DFT results

β-Si₃N₄(0001) surface terminated with 6.0 F and 6.0 NH per nm², ligand transfer F* + SiCl2(CH3)2 → Cl* + SiFCl(CH3)2, which hands Cl to a top Si atom (originally bonded to 3 N and 1 F), 1.50 nm² cell
functional: ωB97M-V//r2SCAN+rVV10
remark: not checked against measurements
binding energy of the reactant on the surface before reaction (negative if bound): -0.46 eV
ΔE (separated reactants → separated products): 0.15 eV
reaction energy before product desorption, relative to the separated reactants: -0.41 eV
product desorption energy: 0.56 eV

F/SiO₂(0001) (α-quartz, F coverage 9.7 nm⁻²), etch step (*O)2SiF2 + H(g) → (*O)SiHF2 + *O• (H• breaking the Si-O back bond, from the Si side), 1.44 nm² cell
functional: RPBE//r2SCAN+rVV10
remark: not checked against measurements
initial-state adsorption energy Ead (negative for binding): 0.05 eV
relative energy of the product (separated reactants = 0): 1.72 eV

clean Ge(100)-p(2×2) with buckled dimers, reaction N2H4 → NHNH2* + H* (dissociative adsorption), 1.28 nm² cell
functional: rev-vdW-DF2//r2SCAN+rVV10
remark: not checked against measurements
pre-reaction adsorption energy, negative when bound: -1.17 eV
product energy referenced to the separated reactants: -0.69 eV
product energy referenced to the separated reactants, at the energetically preferred site found: -1.03 eV

clean Si(100)-p(2×2) with asymmetric dimers, etch step CF3I(g) → CF3 (on 1 Si) + I (on 1 Si) (CF3I breaking its C-I bond), 1.18 nm² cell
functional: HSE06-D3(BJ)//r2SCAN+rVV10
remark: not checked against measurements
initial-state adsorption energy Ead (negative for binding): -0.71 eV
relative energy of the product (separated reactants = 0): -3.43 eV
energy of the same dissociation from the separated reactants to its lowest product found, which may be bonded otherwise than in the equation: -3.63 eV